Formula & System & Theory & Remark & Result \\
\hline
bare tungsten(110) & reaction [C4H9S]* + Hf(NEtMe)4 → NEtMe* + [C4H9S]Hf(NEtMe)3 (Hf(NEtMe)4 = tetrakis(ethylmethylamido)hafnium) at a full inhibitor layer of butanethiol (bound by BuSH → C4H9S* + ½ H2; 6.1 per nm²), less one molecule per cell,, supercell area 1.48 nm², p_gas = 10 Pa & transition-state theory on optB88-vdW//r2SCAN+rVV10 & not checked against measurements; from a constrained structure, not a true saddle; the final products' energy is unknown; the reference layer relaxed to a lower form; with estimated vibrations & log10 of net reaction events per site per second at 150 °C, disregarding competing reactions -91.0; log10 of net reaction events per site per second at 250 °C, disregarding competing reactions -75.0; log10 of net reaction events per site per second at 350 °C, disregarding competing reactions -64.1 \\
bare C54-TiSi2(001) & reaction C4H10O3P* + H2O → BuPO3H2 + OH* at a full inhibitor layer of butylphosphonic acid (bound by BuPO3H2 → PC4H10O3* + H*; 3.8 per nm²), 1.57 nm² cell, gas at 10 Pa & transition-state theory on optB88-vdW//r2SCAN+rVV10 & r2SCAN+rVV10 missed its lab check on layers' densities and losses; the slab has a lower form & Arrhenius desorption energy E_des of the gaseous product, T = 250 °C 2.92 eV; log10 k_des (k_des in s⁻¹) for the gaseous product at 250 °C -7.3 \\
bare TiN(100) & tris(cyclopentadienyl)lanthanum adsorbed on a full inhibitor layer of butanethiol (bound by BuSH → C4H9S* + ½ H2; 5.6 per nm²), less one molecule per cell,, 1.78 nm² cell & transition-state theory on rev-vdW-DF2//r2SCAN+rVV10 & not checked against measurements; the reference layer relaxed to a lower form; with estimated vibrations & activation energy of non-dissociative desorption at 250 °C (Arrhenius) 0.81 eV; decadic logarithm of the molecular desorption rate constant in s⁻¹ at 150 °C 8.3; decadic logarithm of the molecular desorption rate constant in s⁻¹ at 250 °C 10.2; decadic logarithm of the molecular desorption rate constant in s⁻¹ at 350 °C 11.4 \\
bare Cu(100) & reaction C5H14NSi* → CH2* + C4H12NSi* at a full inhibitor layer of (dimethylamino)trimethylsilane (bound by SiMe3(NMe2) → SiC5H14N* + ½ H2; 2.0 per nm²), 1.01 nm² cell & r2SCAN+rVV10 & an unconfirmed saddle & Si–C separation at the saddle point for the bond that breaks 2.54 Å; lower bound on the imaginary frequency along the reaction coordinate at the transition state 66 cm^-1 \\
O-precovered Ru(0001) (θ = 0.25 ML, hcp hollows, 2×2 structure) & reaction MoCl5 → MoCl4* + Cl* at a full inhibitor layer of aniline (bound by aniline → C6H6N* + ½ H2; 4.0 per nm²), less one molecule per cell,, supercell area 1.76 nm², p_gas = 10 Pa & transition-state theory on optB88-vdW//r2SCAN+rVV10 & not checked against measurements; with estimated vibrations & Arrhenius activation energy at 400 °C, relative to the adsorbed state 0.74 eV; decadic logarithm of the rate coefficient in s⁻¹ for reaction out of the adsorbed state at 400 °C 7.7; log10 of the rate constant of the reverse reaction in s⁻¹ at 400 °C 12.3; log10 of the site-normalised forward rate (s⁻¹) at 400 °C, reverse step neglected 4.1 \\
β-Si3N4(0001) with 6.0 OH and 6.0 NH per nm², carrying the product of O-H* + Ru(acac)2(CO)2 → O-Ru(acac)(CO)2* + Hacac & reaction Ru(acac)(CO)2* + H2 → RuH(CO)2* + Hacac, 1.50 nm² cell & r2SCAN+rVV10 & the precursor's own reaction is doubtful; the slab has a lower form & d_Ru-H (new bond, product state) 1.54 Å \\
hydroxylated monoclinic ZrO2(-111) facet bearing 4.5 bridging OH groups per square nanometer & H2 adsorbed on a full inhibitor layer of ethanol (bound by EtOH + OH* → C2H5O* + H2O; 4.5 per nm²), 1.33 nm² surface unit cell & HSE06-D3(BJ)//r2SCAN+rVV10 & r2SCAN+rVV10 missed its lab check on layers' densities and losses & molecular adsorption energy (negative if bound) -0.14 eV \\
amorphous Al2O3 with 7.2 OH per nm² & reaction O-H* + InMe3 → O-InMe2* + CH4 (InMe3 = trimethylindium) at a full inhibitor layer of (dimethylamino)trimethylsilane (bound by SiMe3(NMe2) + H* → SiC3H9* + C2H7N; 2.7 per nm²), 1.11 nm² cell & ωB97M-V//r2SCAN+rVV10 & not checked against measurements; one patch of a glass that a learned potential made; the slab has a lower form & ΔE_rxn (separated reactants → adsorbed products) -2.35 eV \\
amorphous HfO2 with 6.7 OH per nm² & reaction [C6H5N]H* + LaCp3 → [C6H5N]La(C5H5)2* + CpH (LaCp3 = tris(cyclopentadienyl)lanthanum) at a full inhibitor layer of aniline (bound by aniline + OH* → C6H6N* + H2O; 4.2 per nm²), less one molecule per cell,, 1.19 nm² cell, gas at 10 Pa & transition-state theory on optB88-vdW//r2SCAN+rVV10 & not checked against measurements; one patch of a glass that a learned potential made; with estimated vibrations & log10 of net reaction events per site per second at 150 °C, disregarding competing reactions -9.1; log10 of net reaction events per site per second at 250 °C, disregarding competing reactions -7.7; log10 of net reaction events per site per second at 350 °C, disregarding competing reactions -6.9 \\
amorphous MoO3 with 4.1 OH per nm² (a model of molybdenum's native oxide), carrying the product of Ru(chd)(CO)3 → Ru(chd)(CO)2* + CO & reaction Ru(chd)(CO)2* + H2 → Ru(chd)(CO)(H2)* + CO, 1.46 nm² surface unit cell & optB88-vdW//r2SCAN+rVV10 & not checked against measurements; an approximate top, which may be no true saddle; one patch of a glass that a learned potential made; the precursor's own reaction is doubtful & activation energy from the adsorbed state 1.39 eV; energy of the transition state with respect to the separated reactants 1.30 eV \\
amorphous SiO2 surface bearing 4.1 OH groups per nm² & reaction O-H* + Cu(hfac)2 → O-Cu(hfac)* + Hhfac (Cu(hfac)2 = bis(hexafluoroacetylacetonato)copper), supercell area 2.90 nm², p_gas = 10 Pa & transition-state theory on optB88-vdW//r2SCAN+rVV10 & r2SCAN+rVV10 missed its lab check on sticking probabilities; one patch of a glass that a learned potential made; the slab has a lower form & log10 of net reaction events per site per second at 150 °C, disregarding competing reactions -0.1; log10 of net reaction events per site per second at 250 °C, disregarding competing reactions 2.6; log10 of net reaction events per site per second at 350 °C, disregarding competing reactions 2.2; log10 of net reaction events per site per second at 450 °C, disregarding competing reactions 1.5 \\
Cu2O(100) with 5.6 μ-OH/nm² (a copper native-oxide model) bearing the O-MoOCl3* product of O-H* + MoOCl4 → O-MoOCl3* + HCl & reaction MoOCl3* + H2 → MoHCl3(OH)*, 1.43 nm² surface unit cell & r2SCAN+rVV10 & the precursor's own reaction is doubtful & Bader net atomic charge of the reacting Mo at the saddle point 2.23 e; Bader net atomic charge of the reacting O at the saddle point -0.89 e \\
hydroxylated (0001) surface of wurtzite ZnO with 5.6 bridging OH groups per nm² & reaction Ru(tmm)(CO)3 → RuC7H6O3* (in which the surface's O-H bond parts; Ru(tmm)(CO)3 = tricarbonyl(trimethylenemethane)ruthenium) at a full inhibitor layer of (dimethylamino)trimethylsilane (bound by SiMe3(NMe2) + H* → SiC3H9* + C2H7N; 2.8 per nm²), supercell area 1.44 nm², p_gas = 10 Pa & transition-state theory on optB88-vdW//r2SCAN+rVV10 & not checked against measurements; the polar slab has an unscreened field; the product can fall back, so it assumes a further step that takes 1 s; with estimated vibrations & log10 of net reaction events per site per second at 150 °C, disregarding competing reactions -29.3; log10 of net reaction events per site per second at 250 °C, disregarding competing reactions -26.6; log10 of net reaction events per site per second at 350 °C, disregarding competing reactions -24.8 \\
disordered RuO2 layer on Ru(0001), with 3.8 OH per nm² (a model of ruthenium's native oxide) & HfCl4 adsorbed on a full inhibitor layer of 3-hexyne (bound by hexyne → C6H10*; 0.6 per nm²), 1.57 nm² cell & optB88-vdW//r2SCAN+rVV10 & not checked against measurements; its electronic state is in doubt; one patch of a glass that a learned potential made & molecular adsorption energy (negative if bound) -2.39 eV \\
Si(110), with one H on each top Si atom & reaction Mo(CO)6 → Mo(CO)5* + CO, 1.25 nm² cell & rev-vdW-DF2//r2SCAN+rVV10 & r2SCAN+rVV10 missed its lab check on barriers & activation energy from the adsorbed state 1.50 eV; energy of the transition state with respect to the separated reactants 1.20 eV \\
amorphous WO3 with 4.1 OH/nm² (model of the native oxide on W) & reaction MoCl5 → MoCl4* + Cl* at a full inhibitor layer of 3-hexyne (bound by hexyne + H* → C6H11*; 2.7 per nm²), less one molecule per cell,, 1.46 nm² surface unit cell & r2SCAN+rVV10 & not checked against measurements; one patch of a glass that a learned potential made & energy of the transition state with respect to the separated reactants -0.08 eV; activation energy from the adsorbed state 0.85 eV; E_TS(inhibited) − E_TS(uninhibited), each at its best site 0.66 eV; ΔE_rxn (separated reactants → adsorbed products) -1.09 eV \\
wurtzite CoO(0001) with 5.7 bridging OH per nm² (a model of cobalt's native oxide) & full inhibitor layer of bis(dimethylamino)dimethylsilane (bound by SiMe2(NMe2)2 + H* → SiC4H12N* + C2H7N), 1.40 nm² cell, 2.8 molecules per nm² & r2SCAN+rVV10 & this form may be reached only by further steps & mean Si-O bond length to the surface 1.62 Å; average Bader partial charge of the largest surface-bound fragment of a molecule 0.80 e; Δμ per cell vs. the uninhibited surface (positive for positive end outward) 0.76 e Å \\
bare rhodium(111) & bis(ethylcyclopentadienyl)ruthenium adsorbed, supercell area 0.99 nm², p_gas = 10 Pa & transition-state theory on optB88-vdW//r2SCAN+rVV10 & not checked against measurements; crowded by its periodic images; its electronic state is in doubt; r2SCAN+rVV10's magnetism here may be an artefact; the adsorbed molecule has a nearly broken bond & log10 θ_eq of the intact molecule at 250 °C, neglecting reactions 0.0 \\
amorphous InGaZnO4 surface bearing 6.9 OH groups per nm² & tricarbonyl(2,3-dimethylbutadiene)ruthenium adsorbed, 1.16 nm² surface unit cell & r2SCAN+rVV10 & one patch of a glass that a learned potential made; the slab has a lower form & change in the cell's dipole moment on adsorption (positive if its positive end points outward) -0.12 e Å; vibrational zero-point term in the adsorption energy 0.02 eV; harmonic-limit adsorption entropy at 250 °C, 1 bar -193 J/(mol K) \\
clean CoSi2(111) whose top three atomic planes are Si, Co and Si, in that order & reaction MoF6 → MoF5* + F*, 1.10 nm² surface unit cell & optB88-vdW//r2SCAN+rVV10 & r2SCAN+rVV10 missed its lab check on barriers; a higher saddle may lie on the way; a lower path may exist; a structure isn't fully relaxed; includes a rearrangement of the surface; other bonds change too; the adsorbed molecule has a nearly broken bond; the saddle covers only part of the step; the saddle may be that of another motion & activation energy from the adsorbed state 0.03 eV \\
Mo(110)-(2×1)-O (0.5 ML, threefold hollow sites) & reaction Hf(NMe2)4 → C8H23HfN4* + H* (by C-H scission, on the surface's metal atoms; Hf(NMe2)4 = tetrakis(dimethylamido)hafnium) at a full inhibitor layer of butanethiol (bound by BuSH → C4H9S* + ½ H2; 5.0 per nm²), 1.82 nm² surface unit cell & rev-vdW-DF2//r2SCAN+rVV10 & not checked against measurements; a higher saddle may lie on the way; an unconfirmed saddle; its electronic state is in doubt & energy of the transition state with respect to the separated reactants 3.31 eV; activation energy from the adsorbed state 3.91 eV; E_TS(inhibited) − E_TS(uninhibited), each at its best site 5.33 eV \\
amorphous Ta2O5 with 4.7 OH per nm² plus the O-MoO2Br* groups left by O-H* + MoO2Br2 → O-MoO2Br* + HBr & H2 adsorbed, 1.27 nm² surface unit cell & transition-state theory on optB88-vdW//r2SCAN+rVV10 & not checked against measurements; one patch of a glass that a learned potential made; the precursor's own reaction is doubtful; the reference surface relaxed to a lower form; the slab has a lower form & activation energy of non-dissociative desorption at 250 °C (Arrhenius) 0.05 eV; decadic logarithm of the molecular desorption rate constant in s⁻¹ at 150 °C 11.9; decadic logarithm of the molecular desorption rate constant in s⁻¹ at 250 °C 12.0; decadic logarithm of the molecular desorption rate constant in s⁻¹ at 350 °C 12.0; decadic logarithm of the molecular desorption rate constant in s⁻¹ at 450 °C 12.1 \\
distorted cubic TaN(100), bare & reaction HfCl4 → HfCl3* + Cl* at a full inhibitor layer of bis(dimethylamino)dimethylsilane (bound by SiMe2(NMe2)2 → SiC4H12N* + C2H6N*; 1.3 per nm²), supercell area 1.54 nm², p_gas = 10 Pa & transition-state theory on r2SCAN+rVV10 & not checked against measurements; its electronic state is in doubt; the ideal slab's distortion is peculiar to this cell; the product can fall back, so it assumes a further step that takes 1 s; with estimated vibrations & log10 of net reaction events per site per second at 150 °C, disregarding competing reactions -5.4; log10 of net reaction events per site per second at 250 °C, disregarding competing reactions -4.4; log10 of net reaction events per site per second at 350 °C, disregarding competing reactions -4.1 \\